Computed values

Zr10CrSb4As (space group I422)
functional: r²SCAN
electrons per atom (filled shells, Sb 5p): 3.6
band centre from the Fermi level (filled shells, Sb 5p): -3.67 eV
electrons per atom (filled shells, As 4s): 1.5
band centre from the Fermi level (filled shells, As 4s): -12.04 eV
electrons per atom (filled shells, As 4p): 3.7
band centre from the Fermi level (filled shells, As 4p): -4.28 eV

Lu2Ca (space group Fd-3m, #227)
functional: r²SCAN
electrons per atom (filled shells, Lu 5d): 2.2
band centre from the Fermi level (filled shells, Lu 5d): -0.95 eV
electrons per atom (filled shells, Lu 4f): 14
band centre from the Fermi level (filled shells, Lu 4f): -5.37 eV

defect chalcopyrite CdAl2Se4 (space group I-4)
functional: r2SCAN+rVV10
electrons per atom (filled shells, Cd 4d): 10
band centre from the valence band top (filled shells, Cd 4d): -7.58 eV
electrons per atom (filled shells, Al 3p): 1.7
electrons per atom (filled shells, Se 4p): 4.7
band centre from the valence band top (filled shells, Se 4p): -1.87 eV

LaB2C (space group R-3m, #166)
functional: r²SCAN
electrons per atom (filled shells, C 2p): 3.2
band centre from the Fermi level (filled shells, C 2p): -4.50 eV